DFT results

harmonic transition-state theory on RPBE//rev-vdW-DF2 predicts that the elementary step WO3* + * → WO2* + O* on W(110) has a log10(k_1/s⁻¹), forward step, T = 200 °C of 2.2, a log10(k_1/s⁻¹), forward step, T = 300 °C of 3.9, a log10(k_1/s⁻¹), forward step, T = 400 °C of 5.1, a 300 °C reverse rate constant per site at unit coverages, log10(k/s⁻¹) of -2.7 and a reactive sticking coefficient at 300 °C (log10) of 0.0.

r2SCAN on r2SCAN+rVV10 geometries gives an isolated slab with 8 metal-atom layers built from bulk P42/nmc HfO2 in the (112) orientation (Miller indices referred to a 3.6 × 3.6 × 5.2 Å cell, 3 NH3 adsorbed per 36 Å² surface cell on each side) (remark: not checked against measurements; the film left that phase as it relaxed, and what it became depends on the search; some molecules are loosely bound and turn easily; sensitive to the arrangement of H) an abs(E_vac(top face) − E_vac(bottom face)) of 0.00 eV.

r2SCAN predicts that 1/6[11-2](111) slip in cubic InSb (#216) (glide set, 2% biaxial compressive strain in the slip plane) (remark: not checked against measurements) has a γ_usf with in-plane atomic positions held fixed and relaxation along the plane normal of 969 mJ/m², a fractional slip displacement at the energy maximum, relaxed only along the plane normal of 0.5, an ideal shear strength (atoms relaxed only normal to the slip plane) of 12.27 GPa and a generalized stacking fault energy (GSFE) at the end of the slip path, relaxed only normal to the fault plane of 31.2 mJ/m².

DD-PBE0 on HSE06 geometries gives the vacancy-H pair (V_Al–H_i) in wurtzite AlN (#186) (charge +1, spin 3/2, about Cs symmetry, nucleus: Al with 4 N at 1.87 to 1.90 Å, 1.9 Å from the atom with the most spin, mean of 2 alike) (remark: a state with opposed spins is lower; the ground state is unsure; the isotropic part lacks core polarization) an isotropic ²⁷Al HFCC of -8.55 MHz and a ²⁷Al anisotropic hyperfine constant b (A∥ = a + 2b) of 0.44 MHz.